Simulation summary

* CdVPd$_{2}$ (P4/mmm, tetragonal): PET-OMAD-S (machine-learned potential) Hill-averaged shear modulus G$_{H}$ 60.92 GPa, Young's modulus (Voigt–Reuss–Hill average) 162.5 GPa, single-crystal elastic constant C11 251.8 GPa, single-crystal elastic constant C12 100.9 GPa, single-crystal elastic constant C13 134.5 GPa, single-crystal elastic constant C33 222.4 GPa
* Sc$_{2}$HfCu (P4/mmm, tetragonal): PET-OMat-S (machine-learned potential) Hill-averaged shear modulus G$_{H}$ 37.81 GPa, Young's modulus (Voigt–Reuss–Hill average) 97.63 GPa, single-crystal elastic constant C11 125.8 GPa, single-crystal elastic constant C12 54.26 GPa, single-crystal elastic constant C13 59.10 GPa, single-crystal elastic constant C33 106.1 GPa
* CuAg (P-3m1): EAM (force field) Hill-averaged shear modulus G$_{H}$ 31.95 GPa, Young's modulus (Voigt–Reuss–Hill average) 87.54 GPa, single-crystal elastic constant C11 154.4 GPa, single-crystal elastic constant C12 99.97 GPa, single-crystal elastic constant C13 78.98 GPa, single-crystal elastic constant C33 184.8 GPa
* Ba$_{6}$Cu$_{2}$AuBi$_{3}$ (Immm, orthorhombic): PBEsol Hill-averaged shear modulus G$_{H}$ 15.37 GPa, Young's modulus (Voigt–Reuss–Hill average) 39.78 GPa, VRH Poisson's ratio 0.294, longitudinal sound velocity v$_{l}$ (polycrystalline) 2.709 km s⁻¹, polycrystalline transverse sound velocity 1.464 km s⁻¹, Debye characteristic temperature from elastic data 149.8 K